Computed values

compound & case & method & ground-state Bader charge of Ir [e] & Bader charge of Ir with the core hole (hole charge included) [e] \\
\hline
(111) surface of iridium with 25% of its fcc hollows occupied by oxygen in a 2×2 superstructure & surface Ir atom (bonded to O and 9 Ir, and to N of the adsorbate; 1.0 Å below the adsorbate-free surface's top heavy atom) beside intact adsorbed NH2, coverage 0.98 per nm² & r2SCAN on r2SCAN+rVV10 geometries & 0.38 & 0.21 \\